compound, system, theory, remark, result
DB_In (back bonds to 2 P + 1 O) near the Al2O3/InP interface on the In-terminated (001) face of InP, "0.4 Å into the InP from interface 2, the lower cation-terminated (001) face of InP against Al2O3, total charge 0, reaction: In-H + H′2 → In-H′ + HH′", r²SCAN, one path at one site in one model; the products have a lower arrangement; not checked against measurements, energy of the final state relative to the neutral passivated site alone and H2 in the gas 0.30 eV
amorphous ternary oxide containing indium and gallium in a mole ratio of 1 to 2, "Ga atom (bonded to 4 O; to 5 O without the defect; 2.23 Å from the defect) at an O vacancy holding one H (charge -1; as H on metal; the missing O was bonded to 1 In and 3 Ga; nearest metals Ga at 1.7 Å, Ga at 1.9 Å, Ga at 2.2 Å, In at 2.5 Å and Ga at 3.4 Å)", r²SCAN, "such values missed their lab check; a learned potential made the glass; it may ionize in a larger cell; metals trap two of the electrons, and in HSE06 such forms are almost never as stable as charge +1", quadrupole coupling C_Q of ⁷¹Ga 20.4 MHz; field-gradient asymmetry η 0.79
the aqueous cleavage of the Si-O bond of SiF3-OSiH3 (a cluster model of SiO2) by F⁻, "4 further explicit waters, etchant at 1 mol/L, associative path", LC-ωPBE-D3(BJ)/SMD//B3LYP-D4, this method missed its lab check, "Gibbs energy barrier at 25 °C (largest rise from the reactants or any minimum reached first) 32.6 kJ/mol; log10 of the Eyring rate per bond in s⁻¹ (25 °C, 1 mol/L of etchant) 7.1"
the gas-phase reaction MoCp2 + Si(OH)(CH3)(OSiH3)2 → MoH(OSi(CH3)(OSiH3)2)Cp2, second reactant: a molecular model of a silanol beside a methyl; surface modeled: a low-k organosilicate, r2SCAN-D4//ωB97X-D3(BJ), not checked against measurements, "activation enthalpy at 298 K (from separated reactants, singlet path) 3.7 kJ/mol"
oxidation by aqueous peracetic acid plus HF of the Si-Si back bond of SiHF-Si on an edge of an H-capped Si10 cluster ((100) model), "3 extra explicit H2O, preassociated etchant at 1 mol/L, multistep oxidation", PBE0-D3(BJ)/SMD//B3LYP-D4, "this method missed its lab check; in ωB97M-V/SMD it lies below a neighboring minimum, so is no barrier from that side", "Gibbs energy of the first transition state relative to the separated reactants (Si-O forms and H transfer, 25 °C) 47.5 kJ/mol"
Ir(111) slab with a p(2×2) array of O adatoms in threefold fcc positions (¼ monolayer), "surface O atom (bonded to Ir, and to Ti of the adsorbate; 0.8 Å above the adsorbate-free surface's top heavy atom) beside reacted TiBr4 (split into Br3Ti (on Ir and O) and Br (on Ir)), adsorbate coverage of 0.98 per nm²", r2SCAN on r2SCAN+rVV10 geometries, other products may be lower, "Bader charge of O (ground state) -0.92 e; Bader charge of O (with the core hole, counting its charge) -0.66 e"
bare (10-10) facet of GaN, "band of the symmetric C-H stretch of CH3 bonded to Si (the lower in wavenumber of 2 such; one mode per cell) at the reacting site after the step SiMe3(NMe2) → SiMe3* + NMe2*, 1.0 nm² per periodic cell", rev-vdW-DF2, the product may have lower forms, mean length of the stretching bonds 1.108 Å
4H-silicon carbide, "Nb_Si, 4H polytype, charge -1, spin 1, on the quasi-cubic site of Si, about C3v symmetry, nucleus: C with 3 Si at 1.83 to 1.84 Å and 1 Nb at 2.08 Å, 2.08 Å from the atom with the most spin, mean of 3 alike", HSE, -, principal ¹³C hyperfine value (smallest in size) -5.40 MHz; principal ¹³C hyperfine value (middle in size) -8.47 MHz; principal ¹³C hyperfine value (largest in size) -9.26 MHz; core-polarization part of the isotropic ¹³C hyperfine coupling 0.47 MHz